Simulation summary

When Hg2CeF8 (I-42m) is calculated with r²SCAN, the formation enthalpy is -2.67 eV atom⁻¹. We ran r²SCAN on InIrSc2 (P4/mmm) and found that its formation enthalpy is -0.83 eV atom⁻¹. We ran r2SCAN+rVV10 on C11H11NO5Zn (P21) and found that its formation enthalpy is -0.44 eV atom⁻¹. When RhZrHf2 (P4/mmm) is calculated with r²SCAN, the formation enthalpy is -0.46 eV atom⁻¹. When Al3GaPd4Ca2 (P-4m2) is calculated with r²SCAN, the formation enthalpy is -0.79 eV atom⁻¹. When ZnRhHf2 (P4/mmm) is calculated with r²SCAN, the formation enthalpy is -0.53 eV atom⁻¹. We ran r²SCAN on Mg6Ga3Sn (P21/c) and found that its formation enthalpy is -0.07 eV atom⁻¹. When V3SeI3Br4 (P1) is calculated with r2SCAN+U+rVV10, the formation enthalpy is -0.80 eV atom⁻¹.